Calculated properties

* GaBAsSb in Pmm2, neutral As vacancy, 32-atom cell: optB88-vdW (remark: doubtful: a label or description may not fit the structure that was computed) density of states within about 0.4 eV of the Fermi level 0.135 states/eV per atom